r2SCAN predicts that CsReO4 in Pnma has an energy spacing of the two uppermost valence bands of 0.00 eV.
r2SCAN predicts that Ti4N in Pm-3m, No. 221 has a ħω_p of 2.83 eV, a r.m.s. Fermi speed of 2.66 ×10⁵ m/s and a ρ0 × λ of 17.1 ×10⁻¹⁶ Ω m².